First-principles data

Compound & System & Theory & Remark & Lowest Hirshfeld spin population on one ethylene ligand & Highest Hirshfeld spin population on one ethylene ligand \\
\hline
gaseous Ir(C5Me5)(C2H4)2⁻ & doublet, anion of: bis(ethylene)(pentamethylcyclopentadienyl)iridium & ωB97X-D3(BJ) & more diffuse functions might bind the anion more; the ion is at best metastable & 0.06 & 0.10 \\